Q: What does HSE12s give for Pt4Pb (space group I4/m)?
A: The theoretical band gap is 0.0 eV.

Task: estimate the B1WC result for AlN (aluminium nitride) (space group Fm-3m) ((110) biaxial strain, ε_∥ = -3%, ε_⊥ = 0).
Answer: theoretical band gap 5.6 eV
Measurements on unstrained AlN (hexagonal, P63mc) find a band gap of 6.28 eV (0 K).

Q: What does MS0 give for wolframite-type indium orthotantalate ([100], [010] shear strain component = +2.25%)?
A: The theoretical band gap is 4.1 eV.

Q: What does PBEsol+SOC give for FrCs3Br4 (space group Cmmm)?
A: The theoretical band gap is 3.9 eV.